First-principles data

compound	symmetry	functional	L* value	a*	b*	metric chroma C*ab
SrCaRh2N2	P-4m2	r²SCAN	72	8	-2	8
SnPtPdRh	Pmmm	r²SCAN	82	0.00	2	2
MgZr5Rh6	Immm	r²SCAN	70	3	0.00	3
ordered Hf₀.₇₅Ti₀.₂₅Al₂	R3m	r²SCAN	82	0.00	1	1
Ti₅Ge₂Sb	I4/mcm	r²SCAN	75	1	3	3
AlSrF₆	Fm3̄m	r²SCAN	12	2	-21	21
Sc₃P₂Te	P6₃/mmc	r²SCAN	65	-2	-5	5
Cu₂Mg₅Ba	Immm	r²SCAN	88	-1	4	5
CoFe₃	P4/mmm	r²SCAN	77	1	0.00	1
Co₂YSiP	I4mm	r²SCAN	68	2	0.00	2
RuMgRa₂O₆	Fm3̄m	r²SCAN	60	1	1	2
YLa₄P₅	I4/m	r²SCAN+rVV10	63	3	0.00	3